crystal & system & theory & remark & lowest unoccupied level of the slab (after the step, with any gaseous product gone, relative to vacuum) [eV] \\
\hline
H-covered Ge(111) with one adatom bound to each topmost Ge & etch step (*Ge)SiI3 + HCl(g) → *GeH + SiI3Cl(g) (HCl breaking the last Si-Ge back bond), lateral cell size: 1.25 nm² & r2SCAN+rVV10 & its k-points omit Γ, so the gap may be too wide & -3.20 \\
α-cristobalite SiO2(101) with 4.9 single silanols per nm² & reaction Ga-O-H* + AlMe3 → Ga-O-AlMe2* + CH4 (next cycle's ligand exchange; following O-H* + GaMe3 → O-GaMe2* + CH4 and then O-GaMe2* + H2O → O-GaMe(OH)* + CH4 and then O-GaMe(OH)* + H2O → O-Ga(OH)2* + CH4; the grafted Ga is bonded to one O and one OH of the surface), 1.63 nm² cell & HSE06-D3(BJ)//r2SCAN+rVV10 & the starting surface has a lower form & -1.53 \\
Si(100)-(2×1):H (one H per dimer atom) & reaction Si-H* + GaEt3 → Si-Et* + GaHEt2 (ligand's swap with surface hydrogen), computational cell spanning 1.18 nm^2 & HSE06-D3(BJ)//r2SCAN+rVV10 & its k-points omit Γ, so the gap may be too wide & -3.18 \\